Calculated properties

ScZrNiIr in F-43m, no. 216
functional: r2SCAN
elastic constant (C11): 201 GPa
elastic constant (C12): 137 GPa
elastic constant (C44): 64.3 GPa

TaNbNiP in P2₁/m, no. 11
functional: r2SCAN
elastic constant (C11): 408 GPa
elastic constant (C12): 163 GPa
elastic constant (C13): 155 GPa
elastic constant (C22): 398 GPa
elastic constant (C23): 173 GPa
elastic constant (C33): 350 GPa

ZrMoB₂ in Amm2, no. 38
functional: r2SCAN
elastic constant (C11): 509 GPa
elastic constant (C12): 138 GPa
elastic constant (C13): 124 GPa
elastic constant (C22): 454 GPa
elastic constant (C23): 151 GPa
elastic constant (C33): 381 GPa

cubic scandium trihydride
functional: r2SCAN
elastic constant (C11): 133 GPa
elastic constant (C12): 108 GPa
elastic constant (C44): 95.2 GPa

InSbSe in Cm
functional: r2SCAN+rVV10
elastic constant (C46): 8.5 GPa

PdAl2 in Pnma
functional: r2SCAN
elastic constant (C11): 128 GPa
elastic constant (C12): 127 GPa
elastic constant (C13): 74.8 GPa
elastic constant (C22): 262 GPa
elastic constant (C23): 102 GPa
elastic constant (C33): 236 GPa

TiTaNb₂ in P4/mmm, no. 123
functional: r2SCAN
elastic constant (C11): 188 GPa
elastic constant (C12): 125 GPa
elastic constant (C13): 125 GPa
elastic constant (C33): 200 GPa
elastic constant (C44): 26.6 GPa
elastic constant (C66): 35.9 GPa

BaPdSnBi in Cmcm, no. 63
functional: r2SCAN+rVV10
elastic constant (C44): 20.4 GPa
elastic constant (C55): 21.0 GPa
elastic constant (C66): 22.4 GPa

PrPt₂B₂C in I4/mmm, no. 139
functional: r2SCAN
elastic constant (C11): 290 GPa
elastic constant (C12): 186 GPa
elastic constant (C13): 142 GPa
elastic constant (C33): 343 GPa
elastic constant (C44): 74.1 GPa
elastic constant (C66): 151 GPa

CaCrNiAs2 in I-4m2
functional: r2SCAN
elastic constant (C11): 141 GPa
elastic constant (C12): 45.2 GPa
elastic constant (C13): 47.1 GPa
elastic constant (C33): 85.1 GPa
elastic constant (C44): 10.3 GPa
elastic constant (C66): 52.2 GPa

(C₄H₆O₂N₂)(C₂H₂O₄)·2H₂O in P-1, no. 2
functional: r2SCAN+rVV10
elastic constant (C44): 11.1 GPa
elastic constant (C55): 9.8 GPa
elastic constant (C66): 5.6 GPa
elastic constant (C14): -7.0 GPa
elastic constant (C15): -2.3 GPa
elastic constant (C16): 5.5 GPa

Ce2Te4O11Cl2 in P-1
functional: r2SCAN
elastic constant (C45): -2.7 GPa
elastic constant (C46): 2.3 GPa
elastic constant (C56): 2.4 GPa

CuNiTeO6 in P42nm
functional: r2SCAN+U
elastic constant (C11): 233 GPa
elastic constant (C12): 168 GPa
elastic constant (C13): 129 GPa
elastic constant (C33): 396 GPa
elastic constant (C44): 86.2 GPa
elastic constant (C66): 172 GPa

Ba₄CaMg₃ in Pmmm, no. 47
functional: r2SCAN
elastic constant (C11): 21.3 GPa
elastic constant (C12): 11.8 GPa
elastic constant (C13): 11.9 GPa
elastic constant (C22): 30.9 GPa
elastic constant (C23): 0.8 GPa
elastic constant (C33): 31.5 GPa

C13H13N3OS in P21
functional: r2SCAN+rVV10
elastic constant (C46): 0.2 GPa

TiNiAu₂ in Pmmn, no. 59
functional: r2SCAN
elastic constant (C44): 48.8 GPa
elastic constant (C55): 46.8 GPa
elastic constant (C66): 42.3 GPa